| Compound | System | Method | Remark | Principal ¹¹B hyperfine value (smallest in size) [MHz] | Principal ¹¹B hyperfine value (middle in size) [MHz] | Principal ¹¹B hyperfine value (largest in size) [MHz] | Core-polarization part of the isotropic ¹¹B hyperfine coupling [MHz] |
|---|---|---|---|---|---|---|---|
| silicon (Si) | B-Se pair (BSi–SeSi), charge 0, spin 1/2, about Cs symmetry, nucleus: B with 3 Si at 2.07 Å and 1 Se at 2.38 Å, part of the defect, 4.1 Å from the atom with the most spin | HSE06 | probably depends on the cell's size; in a test radical the isotropic part was over 25% off the all-electron value | 2.59 | 2.59 | 16.6 | -6.31 |